According to PBEsol on r²SCAN geometries, an Cu atom inserted into amorphous Si2N2O (charge +1, Fermi level at mid-gap, mean over cells' lowest sites) (remark: not checked against measurements; a learned potential made the glass; the guest binds to a flaw of the glass in some cells) has a solution energy referenced to bulk Cu of 1.50 eV and a solution energy relative to a free Cu atom of -2.58 eV.

According to DFT (PBEsol), the band of the O-H stretch of hydrogen-bonded OH2 bonded to Al (the 5th highest in wavenumber of 6 such; one mode per cell) on (0001) surface of AlN with three quarters of the outermost aluminum atoms bonded to OH and the remainder to H2O (1.0 nm² cell) (remark: the slab has an unscreened polarization field) has a vibrational frequency in the harmonic approximation of 2317 cm-1.

At the rev-vdW-DF2//r²SCAN+rVV10 level, the reaction O-H* + MoO2Cl2 → O-MoO2Cl* + HCl at a full inhibitor layer of 3-hexyne (bound by hexyne + H* → C6H11*; 2.7 per nm²) on a-TiO2 with an OH site density of 4.1 sites/nm² (1.46 nm² cell) (remark: not checked against measurements; one patch of a glass that a learned potential made) shows a reaction energy with the products still adsorbed, referenced to the separated reactants of -0.32 eV.

At the DFT (PBEsol) level, the exchange of a solute Al atom with a neighboring Cu vacancy in copper (space group Fm-3m, cubic) (2.53 Å jump with fractional vector 0, 0.5, 0.5) (remark: not checked against measurements) shows an energy barrier Eb of 0.59 eV.